Calculated properties

SiH2I2 on dmap-precovered Ni/Si-terminated NiSi(111) (1.9 dmap/nm²), 1.54 nm² cell, dmap: 1-dimethylamino-2-propoxide
functional: optB88-vdW//rev-vdW-DF2
remark: the same calculation in rev-vdW-DF2 missed its lab check on clean surfaces; the layer has a lower arrangement that the search missed
adsorption energy ΔE_ads (exothermic negative): -1.02 eV